ScHfPTe [R3m]
functional: r²SCAN
nearest-neighbour Hf–P distance: 2.56 Å
nearest-neighbour Sc–P distance: 2.61 Å
nearest-neighbour Hf–Te distance: 2.96 Å

TaNi$_2$Ru [P4/mmm]
functional: r²SCAN
NN Ni–Ni separation: 2.59 Å
nearest-neighbour Ta–Ru distance: 2.59 Å